Bi2Mo2O9 [P21/c] by revPBE => highest vibrational frequency at Γ including longitudinal-transverse optical splitting 916 cm⁻¹
T′-CuNd2O4 by vdW-DF-cx (remark: the same as without the splitting, since it is a metal in vdW-DF-cx) => highest vibrational frequency at Γ including longitudinal-transverse optical splitting 511 cm⁻¹
NaCl-type RbI by DFT-LDA => highest vibrational frequency at Γ including longitudinal-transverse optical splitting 109 cm⁻¹, ωLO(q → 0) 109 cm⁻¹; vs experiment: zone-centre LO phonon = 106 cm⁻¹ (NaCl structure, hyper-Raman)
Aurivillius-phase Nb2Bi2SrO9 [Cmc2_1, no. 36] by r2SCAN+rVV10 => highest vibrational frequency at Γ including longitudinal-transverse optical splitting 894 cm⁻¹
diamond cubic Si [Fd-3m] by PET-OMat, harmonic, on a structure that the potential relaxed and DFT didn't (remark: the same as without the splitting, since it has no polar mode) => highest vibrational frequency at Γ including longitudinal-transverse optical splitting 506 cm⁻¹; vs experiment: zone-centre LO phonon = 525.6 cm⁻¹
LiF by r2SCAN+rVV10 => highest vibrational frequency at Γ including longitudinal-transverse optical splitting 667 cm⁻¹, ωLO(q → 0) 667 cm⁻¹; vs experiment: zone-centre LO phonon = 662 cm⁻¹ (cubic)
chalcopyrite GaCuS2 by r2SCANh => highest vibrational frequency at Γ including longitudinal-transverse optical splitting 399 cm⁻¹
3R-CuLaO2 by DFT-LDA => highest vibrational frequency at Γ including longitudinal-transverse optical splitting 723 cm⁻¹